Computed values

GGA-PBEsol gives intermetallic TiAl [P-6m2, #187] (-1% biaxial strain in the (0001) plane) a strain perpendicular to the (0001) plane of 0.564 %. GGA-PBEsol predicts that ZrTa6C7 [R-3m] (-1.5% biaxial strain in the (0001) plane) has a strain perpendicular to the (0001) plane of 1.078 %. r²SCAN predicts that scandium copper indium oxide (ScCu2InO4) [P-3m1, #164] (+1.5% biaxial strain in the (0001) plane) has a strain perpendicular to the (0001) plane of -0.863 %. PBE+D3(BJ) predicts that 3R-MoS2 [R3m] (+1% biaxial strain in the (0001) plane) has a strain perpendicular to the (0001) plane of -0.530 %. GGA-PBEsol predicts that ordered AlP0.5As0.5 [R3m, #160] (-1% biaxial strain in the (0001) plane) has a strain perpendicular to the (0001) plane of 0.559 %. GGA-PBEsol gives WSiC2 [P3m1, #156] (-1% biaxial strain in the (0001) plane) a strain perpendicular to the (0001) plane of 0.571 %. GGA-PBE predicts that intermetallic NbWAl10 [P312, #149] (-1.5% biaxial strain in the (0001) plane) has a strain perpendicular to the (0001) plane of 0.705 %. GGA-PBEsol predicts that molybdenum nitride (MoN) [P63/mmc, #194] (+1% biaxial strain in the (0001) plane) has a strain perpendicular to the (0001) plane of -0.516 %. PBE+D3(BJ) gives ordered PtS0.25SeTe0.75 [P3m1, #156] (+1.5% biaxial strain in the (0001) plane) a strain perpendicular to the (0001) plane of -1.831 %. rev-vdW-DF2 predicts that VMo3S7Se [P3m1, #156] (-1.5% biaxial strain in the (0001) plane) has a strain perpendicular to the (0001) plane of 0.664 %. GGA-PBEsol predicts that intermetallic MoRu [P-6m2, #187] (+2.4% biaxial strain in the (0001) plane) has a strain perpendicular to the (0001) plane of -1.579 %. r²SCAN gives hafnium zirconium titanium nitride (HfZrTiN3) [P3m1, #156] (-2.4% biaxial strain in the (0001) plane) a strain perpendicular to the (0001) plane of 2.008 %. GGA-PBEsol predicts that yttrium lutetium oxide (YLuO3) [P-3m1, #164] (-0.5% biaxial strain in the (0001) plane) has a strain perpendicular to the (0001) plane of 0.556 %. GGA-PBEsol gives ordered Ge0.25Si0.75 [P3m1, #156] (-1.2% biaxial strain in the (0001) plane) a strain perpendicular to the (0001) plane of 0.419 %. GGA-PBEsol predicts that bismuth ruthenium iron oxide (Bi2RuFeO6) [R3, #146] (-2% biaxial strain in the (0001) plane) has a strain perpendicular to the (0001) plane of 3.946 %. GGA-PBEsol gives ordered W0.5Mo0.5Co3 [P-6m2, #187] (-1% biaxial strain in the (0001) plane) a strain perpendicular to the (0001) plane of 0.605 %.